Computed values

[LAK on r2SCAN geometries] glassy InGaZnO4, Ga atom (with a share of the trapped electrons; neighbours O at 1.88, 1.88, 1.90, 2.07 and 2.09 Å; nearest metal In at 2.93 Å; 2.24 Å from the defect) at an O vacancy (charge 0; the missing O was bonded to 3 In and 1 Ga; nearest metals In at 1.7 Å, In at 2.2 Å, Ga at 2.2 Å, In at 2.3 Å and Ga at 3.5 Å) (remark: such values missed their lab check; a learned potential made the glass; it may ionize in a larger cell): quadrupole coupling C_Q of ⁷¹Ga = -19.8 MHz, field-gradient asymmetry η = 0.60